| crystal | symmetry | functional | bulk modulus [GPa] |
|---|---|---|---|
| Li2InRhO4 | P2/m | DFT-HSE06 | 120 |
| ZrCuIn | P63/mmc | DFT-PBEsol | 120 |
| Zr5TiO3 | P31m | DFT-PBEsol | 175 |
| HfZrS3Se | Pm | PET-OMat-S+D3(BJ) (machine-learned potential) | 37 |
| CuHg2GaSe4 | I-4 | DFT-PBEsol | 60 |
| Ag2SI4 | I4/m | DFT-PBEsol | 13 |
| RuRh3 | Cmmm | DFT-PBEsol | 309 |
| CsRbK2Br4 | P2/m | DFT-HSE06 | 13 |
| In2AuSn2 | P3m1 | PET-OMat-S (machine-learned potential) | 43 |
| LiBa2AgP2 | P-6m2 | PET-OMAD-S+D3(BJ) (machine-learned potential) | 53 |
| Al3AsSb2 | Imm2 | DFT-PBEsol | 59 |
| SrCa2Sb2 | P-3m1 | DFT-PBEsol | 32 |
| Cs2Li4AsSb | Pmm2 | PET-MAD-S 1.6 (machine-learned potential) | 16 |
| In3Al2N4As | R3m | PET-OMat-S (machine-learned potential) | 109 |
| Sr2AlGeP | P21/m | PET-OMAD-S (machine-learned potential) | 43 |
| ZrTaNb2N4 | P3m1 | DFT-PBEsol | 325 |